Computed values

Ca2NI (P6_3/mmc) (+2% biaxial strain in the (10-10) plane) was studied in DFT (r2SCAN), where its ε_s equals 15.
Zn3CdS2Se2 (R3m) (on the lattice of MgZn3S2Se2) was studied in DFT (r2SCAN), where its ε_s equals 9.
Within DFT (r2SCAN), CdHgS2 (I-42d) (remark: doubtful) is found to have an ε_s of 15.
Within DFT (PBEsol), BaB2GeO6 (R-3) (-0.75% uniaxial strain along [0001]) is found to have an ε_s of 11.